## Al3GaPBi2Sb (Cm)
DFT (PBEsol) results
volume: 27.8 Å³/atom

## CoAsP (P21)
PET-OMat-S (machine-learned potential) results
bulk modulus: 148 GPa

## SiCO4, (010) film, about 8 Å thick (on the ordered crystal's own axes), with Te for the outermost O
HSE06 hybrid DFT results
calculated smallest direct gap: 2.835 eV

## CaMg2I6, neutral vacant magnesium site (Va_Mg) in a sheet, 27-atom host supercell
DFT (PBE) results
remark: doubtful
ionization energy: 5.63 eV

## Mo2ReS6 (No. 8)
r²SCAN+rVV10 results
remark: doubtful
density of states within about 0.4 eV of the Fermi level: 0.368 states/eV per atom

## Ti2CuAl3 (No. 8), zinc at the aluminum position (Zn_Al) (next to 4 Al, 2 Cu and 6 Ti), with 5.56% zinc
DFT (PBE) results
density of states within about 0.4 eV of the Fermi level: 0.743 states/eV per atom

## Ti2ZnSi (110) (No. 47), slab thickness = 9.0 Å
PET-OMat-S (machine-learned potential) results
surface energy: 1.56 J/m2

## ordered Mo0.75W0.25Si2 (No. 71)
DFT (PBE) results
volume: 13.6 Å³/atom

## TiCrC2 (11-20) (No. 166), slab thickness = 4.4 Å
DFT (PBEsol) results
remark: doubtful
density of states within about 0.2 eV of the Fermi level: 0.596 states/eV per atom

## inverse spinel Mg2TiO4 (Imma), Al substituting for Mg (4-fold site), 1 in 8
DFT (PBE) results
lattice constant a: 5.990 Å
lattice constant b: 5.942 Å
lattice constant c: 8.506 Å
mean distance from the doped site to its 4 nearest neighbours: 1.829 Å
change in volume per atom: -1.602 %

## TiAu2 (100) (No. 139), slab thickness = 8.5 Å
DFT (PBEsol) results
mean distance to the nearest neighbour: 2.703 Å
distance between the film's outermost nuclei: 6.729 Å
shortest distance between two atoms: 2.690 Å

## CoFe (010) (No. 65), slab thickness = 16.1 Å
DFT (PBE) results
work function: 4.91 eV

## In2Ga4As5Sb (P3m1), Si substituting for As (site 3 of 5), 6.67% Si
r2SCAN meta-GGA results
lattice constant a: 4.136 Å
lattice constant c: 20.64 Å
mean distance from the doped site to its 4 nearest neighbours: 2.414 Å
change in volume per atom: -0.784 %

## PbZrTe3 (No. 160), neutral vacant tellurium site (Va_Te) (site 3 of 3), 35-atom host supercell
rev-vdW-DF2 results
density of states within about 0.4 eV of the Fermi level: 0.336 states/eV per atom

## ordered Sc0.75In0.25N (No. 12), neutral vacant scandium site (Va_Sc) (site 2 of 4), 32-atom cell, μi = μi(pure element)
DFT (PBE) results
defect formation energy: 8.89 eV

## CoNiSi4 (P4/mmm), neutral Si vacancy, 24-atom cell, from the pure elements
DFT-LDA results
remark: doubtful: it includes the strain energy of another functional's geometry
defect formation energy: 2.48 eV